Calculated properties

Formula, Space group, System, Functional, Remark, Result
anti-CdI2-type dititanium oxide, -, "substitutional Bi impurity at the Ti site (Bi_{Ti}), 1 in 18", r2SCAN meta-GGA, -, lattice constant a 2.966 Å; lattice constant c 4.983 Å; mean distance from the doped site to its 3 nearest neighbours 2.639 Å; change in volume per atom 3.963 %
orthorhombic sodium nickel gallium fluoride (Na2NiGaF7), Imma, "substitutional Pb impurity at the Na site (Pb_{Na}) (site 1 of 2), 1 in 8", r2SCAN meta-GGA, not the ground state, lattice constant a 7.157 Å; lattice constant b 10.29 Å; lattice constant c 7.541 Å; mean distance from the doped site to its 8 nearest neighbours 2.562 Å; change in volume per atom 3.562 %
tetragonal K2CdCl2Br2, I4/mmm, -, HSE06 hybrid DFT, -, lattice constant a 5.251 Å; lattice constant c 16.48 Å; density 3.079 g/cm³; mean distance to the nearest neighbour 2.846 Å; mean distance from K to its 9 nearest neighbours 3.559 Å
Ta5Nb3C8, R-3m, "N substituting for C (site 1 of 4), 4.17% N", r2SCAN meta-GGA, -, lattice constant a 3.159 Å; lattice constant c 61.93 Å; mean distance from the doped site to its 6 nearest neighbours 2.295 Å; change in volume per atom -0.115 %
rhombohedral Fe-Co-Ni compound FeCo2Ni4, R3m, -, DFT (PBEsol), -, lattice constant a 2.452 Å; lattice constant c 42.34 Å; density 9.233 g/cm³; mean distance to the nearest neighbour 2.449 Å; shortest distance between two atoms 2.441 Å
MgTl2Cl4, C2/m, "O substituting for Cl (2-fold site), 8.33% O", HSE06 hybrid DFT, -, lattice constant a 12.87 Å; lattice constant b 3.887 Å; lattice constant c 8.393 Å; mean distance from the doped site to its 2 nearest neighbours 1.997 Å; change in volume per atom -2.588 %
monoclinic Pd-Zn-Al compound Pd2Zn3Al2, C2/m, -, r2SCAN meta-GGA, -, lattice constant a 8.789 Å; lattice constant b 3.583 Å; lattice constant c 6.328 Å; density 7.753 g/cm³; mean distance to the nearest neighbour 2.637 Å; β of the conventional cell 95.59 °
orthorhombic La-Co-Al compound La2CoAl8, Cmmm, -, DFT (PBEsol), -, lattice constant a 6.078 Å; lattice constant b 6.091 Å; lattice constant c 11.46 Å